crystal & symmetry & system & method & remark & result \\
\hline
LuRbO$_2$ & P6$_3$/mmc & - & HSE06 hybrid DFT & - & computed band gap 5.26 eV \\
Al$_2$Rh$_3$Co$_3$ & P4/mmm & - & r2SCAN meta-GGA & the magnetic order is undecided & net magnetic moment 0.84 μB per atom \\
Au$_3$Zr & Pmmn & - & r2SCAN meta-GGA & - & formation energy -0.55 eV per atom \\
Ir$_3$Ni$_6$FeMn$_2$ & P-3m1 & - & r2SCAN meta-GGA & - & largest atomic moment 3.50 μB; magnetisation 1.13 T; size of the spin polarisation at Fermi level 13 %; lead of parallel spins over the best other order 57 meV per magnetic atom \\
ZnCd$_6$Sb$_2$Te$_4$ & C2/c & - & r2SCAN+rVV10 & - & adsorption energy of H2O by the try's functional -0.69 eV \\
NiWB & Pnma & hydrogen interstitial ($\mathrm{H_{i}}$) & r2SCAN meta-GGA & - & binding energy of one added H atom -1.13 eV; volume that one added H atom takes up 2.5 Å³; change of the cell's net moment with one H atom added 0.00 μB \\
BaLiTeF & P4/nmm & - & r2SCAN+rVV10 & - & bulk modulus 40 GPa \\
Al$_2$Ge$_3$O$_9$ & P321 & - & derived from a search for surface states (r2SCAN) & may differ on a face or cut of like energy & share of the crystal's semilocal gap that the face keeps 52 % \\
NbRuO$_4$ & P2$_1$/c & - & r2SCANh & - & computed least direct gap 0.77 eV; density 6.58 g/cm³; energy above competing phases 38 meV/atom \\
La$_{11}$Se & P4/nmm & - & r2SCAN+rVV10 & - & largest atomic moment 0.42 μB; magnetisation 0.00 T; size of the spin polarisation at Fermi level 2 %; lead of parallel spins over the best other order 84.5 meV per magnetic atom \\
ReCoNi12Zn2 & P4/mmm & - & r2SCAN meta-GGA & - & bulk modulus 222 GPa \\
Al$_3$Fe$_2$Mn & Pmmm & - & r2SCAN meta-GGA & - & density 5.21 g/cm³; energy above competing phases 29 meV/atom; cohesive energy 4.14 eV/atom; states at Fermi level 0.44 per eV per atom \\
ZnRb$_2$SiTe$_4$ & I-42m & - & r2SCAN meta-GGA & - & density 4.68 g/cm³; energy above competing phases 7 meV/atom; cohesive energy 2.84 eV/atom \\
Ti2Nb4N3Cl5F & Cm & - & r2SCAN+D4 & - & bulk modulus 39 GPa \\
GeV$_2$MoO$_{10}$ & P-1 & - & r2SCAN+U & - & density 3.46 g/cm³; energy above competing phases 19 meV/atom \\
Ag$_3$O & P-31m & - & r2SCAN meta-GGA & - & density 9.25 g/cm³; energy above competing phases -17 meV/atom; cohesive energy 2.99 eV/atom; states at Fermi level 0.14 per eV per atom \\
Tl$_{3}$HgCdTa$_{3}$O$_{14}$ & No. 15 & - & a fit to the RPA's screening (on r2SCAN's bands) & - & inverse range of the screening 1.35 Å⁻¹ \\
ScMn$_4$N$_5$ & R-3m & - & r2SCAN meta-GGA & - & bulk modulus 198 GPa \\
Li2GeSe3 & Cmc21 & - & QSGW with the vertex & - & band gap by QSGW with the vertex 3.43 eV; least direct gap by QSGW with the vertex 3.70 eV \\
ordered Ga$_{0.5}$Al$_{0.5}$Te & Cm & - & r2SCAN+rVV10 & - & formation energy -0.44 eV per atom \\
Hf$_{29}$MnN$_{40}$ & Cm & - & r2SCAN meta-GGA & - & density 10.47 g/cm³; energy above competing phases 53 meV/atom; cohesive energy 7.19 eV/atom \\
AgBa$_3$SbO$_6$ (11-20) & R-3c & - & r2SCAN meta-GGA & - & surface energy 0.75 J/m² \\
Cs6ScSb3 & P21/m & - & r2SCAN+rVV10 & - & net magnetic moment 0.00 μB per atom \\
Ga$_2$Zn$_3$Ge$_3$As$_8$ & P-4 & - & r2SCAN+rVV10 & - & formation energy -0.27 eV per atom \\
ordered Ba$_{0.75}$Ca$_{0.25}$O & R-3m & - & HSE06 hybrid DFT & - & computed least direct gap 3.60 eV; computed band gap with spin-orbit coupling 3.49 eV; density 5.58 g/cm³; energy above competing phases 73 meV/atom \\
Ni$_2$MgAs$_2$ & I4/mmm & - & r2SCAN+rVV10 & - & formation energy -0.31 eV per atom \\
Mo$_2$V$_2$O$_{11}$ & P2$_1$/m & - & r2SCAN meta-GGA & - & bulk modulus 45 GPa \\
Al$_4$Tb$_3$PrCa$_4$Te$_{16}$ (10-1) & P1 & - & r2SCAN+rVV10 & - & surface energy 0.54 J/m² \\
B$_{10}$O$_9$N$_4$ & P-6 & - & r2SCAN meta-GGA & - & shear modulus 38 GPa; Young's modulus 90 GPa \\
AlAs & P42/mnm & (110) surface & r2SCAN meta-GGA & - & surface energy 0.78 J/m² \\
Ni$_2$Mg & Fd-3m & - & r2SCAN meta-GGA & - & density 6.14 g/cm³; energy above competing phases 5 meV/atom; cohesive energy 3.83 eV/atom; states at Fermi level 0.80 per eV per atom \\
Sr$_2$ScO$_5$B & Ima2 & - & HSEsol & - & computed band gap 5.80 eV \\